Calculated properties

crystal; theory; r_Al–Si (new bond in product 1) [Å]; MBO of the newly formed Al–Si bond in product 1; Hirshfeld charge of Al in the first product [e]; new Si–Cl bond length in the second product [Å]; Mayer bond order between the newly bonded Si and Cl atoms in the second product; Hirshfeld charge at the Si center of the second product [e]
silylation channel of the gas-phase AlCl3 + Si2Cl6 reaction leading to Al(SiCl3)Cl2 + SiCl4; ωB97X-D3(BJ); 2.41; 0.87; 0.46; 2.02; 1.25; 0.34